DFT results

Calculations on PbZn2PSb (P4mm) (on the lattice of PbZn2PAs) with SCAN (remark: doubtful) yield a density of states within about 0.2 eV of the Fermi energy of 0.204 states/eV per atom.
With DFT-PBEsol, we obtain for ReRu₃ (P6₃/mmc) ((101̄0) in-plane biaxial strain of +2.25%) a density of states within about 0.2 eV of the Fermi energy of 0.752 states/eV per atom, a strain energy of 30.30 meV atom⁻¹ and a mean in-plane stress (negative in compression) of 15.43 GPa.
With DFT-PBEsol, we obtain for Fe4Co5Ni (P4/mmm) (+1.5% uniaxial strain along [100]) a density of states within about 0.2 eV of the Fermi energy of 0.895 states/eV per atom, a spin polarization near the Fermi level of -64.85 %, a max. atomic spin moment m_s of 2.679 μB, a strain energy of 0.818 meV atom⁻¹ and a σ_uniaxial (tensile > 0) of 1.356 GPa.
With DFT-PBEsol, we obtain for Ta₂Nb₂CN₃ (Cm) a density of states within about 0.2 eV of the Fermi energy of 0.315 states/eV per atom.